AlN (P63mc) with Se on 6.25% of the N sites (3.0×10²¹ cm⁻³), periodic array of neutral dopants, at the undoped r2SCAN lattice, no spin-orbit coupling / TASK on r²SCAN geometries (remark: not checked against measurements; the structure may be peculiar to so small a cell) / calculated mean energy of the lowest minority-spin impurity band in the gap (above the valence band edge) 0.18 eV / calculated bottom of the lowest minority-spin impurity band in the gap (above the valence band edge) -0.27 eV / calculated top of the lowest minority-spin impurity band in the gap (above the valence band edge) 0.55 eV / filling of the lowest minority-spin impurity band in the gap 100 % / share on Se of the lowest minority-spin impurity band in the gap 35 % / share on Se's neighbors of the lowest minority-spin impurity band in the gap 10 %
hexagonal SiC (4H, P6₃mc) containing 7.6×10²⁰ O atoms/cm³ in place of 1.56% of the Si atoms, neutral periodic dopants at a hexagonal site (4 C neighbours), undoped r2SCAN lattice, m site symmetry, no spin-orbit / TASK on r²SCAN geometries (remark: not checked against measurements; another form is close in energy, and other methods may prefer it) / calculated mean energy of the lowest minority-spin impurity band in the gap (above the valence band edge) 1.77 eV / calculated bottom of the lowest minority-spin impurity band in the gap (above the valence band edge) 1.58 eV / calculated top of the lowest minority-spin impurity band in the gap (above the valence band edge) 1.91 eV / filling of the lowest minority-spin impurity band in the gap 0.0 % / share on O of the lowest minority-spin impurity band in the gap 9 % / share on O's neighbors of the lowest minority-spin impurity band in the gap 46 %